Simulation summary

compound & space group & functional & result \\
\hline
LaLiRb2Br6 & P2_1/c, #14 & r2SCAN+rVV10 & shortest Li–Br distance 2.72 Å; shortest La–Br distance 2.92 Å; shortest Rb–Br distance 3.43 Å \\
SrKB5O9 & P2_1/c, #14 & DFT-r2SCAN & shortest B–O distance 1.34 Å; shortest Sr–O distance 2.53 Å; shortest K–O distance 2.65 Å \\
PuYNaBr6 & P-31c, #163 & r2SCAN+U & shortest Y–Br distance 2.81 Å; shortest Pu–Br distance 3.01 Å; shortest Na–Br distance 3.03 Å \\
K2CuP2O7 & Pnma & r2SCAN+U & shortest P–O distance 1.49 Å; shortest Cu–O distance 1.95 Å; shortest K–O distance 2.59 Å \\